Calculated properties

PBEsol+U+V (U and V by linear response) predicts that CsFeBr2F (I4/mmm) (element: Fe) has a largest moment of an atom by PBEsol+U+V of 3.39 μB.
PBEsol+U+V (U and V by linear response) predicts that BaMnO2 (P21/c) (element: Mn) has a largest moment of an atom by PBEsol+U+V of 3.93 μB.
PBEsol+U+V (U and V by linear response) gives Co2WCl7 (P2/c) (element: W) a largest moment of an atom by PBEsol+U+V of 2.68 μB.
PBEsol+U+V (U and V by linear response) gives Ag2Mn3O8 (C2) (element: Mn) a largest moment of an atom by PBEsol+U+V of 2.86 μB.
PBEsol+U+V (U and V by linear response) predicts that CoTiF6 (R-3) has a largest moment of an atom by PBEsol+U+V of 2.64 μB.
PBEsol+U+V (U and V by linear response) gives FeHfF6 (P-1) a largest moment of an atom by PBEsol+U+V of 3.46 μB.
PBEsol+U+V (U and V by linear response) gives FeB2O3F2 (Cm) a largest moment of an atom by PBEsol+U+V of 3.44 μB.
PBEsol+U+V (U and V by linear response) predicts that Ca2CoRuO6 (R-3) (element: Co) has a largest moment of an atom by PBEsol+U+V of 1.53 μB.
PBEsol+U+V (U and V by linear response) gives WCl3 (R-3) (element: W) a largest moment of an atom by PBEsol+U+V of 1.85 μB.
PBEsol+U+V (U and V by linear response) gives layered LiCrO2 (R-3m) a largest moment of an atom by PBEsol+U+V of 2.47 μB.
PBEsol+U+V (U and V by linear response) gives VMo3O6 (Pc) (element: Mo) a largest moment of an atom by PBEsol+U+V of 1.69 μB.
PBEsol+U+V (U and V by linear response) predicts that Tl2MoBr4 (P4/mmm) (element: Mo) has a largest moment of an atom by PBEsol+U+V of 2.88 μB.
PBEsol+U+V (U and V by linear response) predicts that Tl2CoPdCl6 (P4/mmm) (element: Pd) has a largest moment of an atom by PBEsol+U+V of 2.64 μB.
PBEsol+U+V (U and V by linear response) predicts that Fe2CrO4 (Imma) (element: Fe) has a largest moment of an atom by PBEsol+U+V of 3.68 μB.
PBEsol+U+V (U and V by linear response) gives BaFe2O4 (P6322) (element: Fe) a largest moment of an atom by PBEsol+U+V of 3.55 μB.
PBEsol+U+V (U and V by linear response) gives MnCrSe2Br (Pnma) (element: Cr) a largest moment of an atom by PBEsol+U+V of 4.51 μB.